With MACE-MPA-0 (machine-learned potential), we obtain for Na₂YBiO₄ (space group P2/m, #10) a mean atomic volume of 15.0 Å3/atom.
With PBEsol, we obtain for PbHg₅S₆ (space group P3m1, #156) (on the lattice of PbCd5S6) a ⟨dNN⟩ of 2.547 angstrom and an average of the 4 shortest interatomic distances from the Hg site of 2.535 angstrom.